Computed values

According to hybrid DFT (HSE06), Be2CaN2 (space group No. 140) has a theoretical band gap Eg of 2.78 eV.
According to hybrid DFT (HSE06), rhodium vanadate (space group No. 4) has a theoretical band gap Eg of 1.38 eV.
According to r2SCAN+rVV10, TlSbO3 (space group No. 199) has a theoretical band gap Eg of 2.93 eV.
At the hybrid DFT (HSE06) level, tellurium diiodide (space group No. 61) shows a theoretical band gap Eg of 1.59 eV.